First-principles data

1. MnK₆Se₄ [P6₃mc], AFM stacking of FM (0001) layers: r2SCAN0 magnetic moment 0.0 μB/atom